Simulation summary

[r²SCANh] CdPb4S2Se3 (R3m), at 2 GPa (remark: doubtful): calculated band gap = 0.91 eV
[HSE12] inverse Heusler AlCoMn2 (remark: doubtful): calculated band gap = 0.00 eV